Calculated properties

r2SCAN, initial state alone predicts that titanite-type CaSi2O5 [C2/c] (element: Si) has a mean initial-state Si 2p3/2 core-level binding energy of 98.44 eV and a largest initial-state Si 2p3/2 core-level shift between any two sites of 1.03 eV.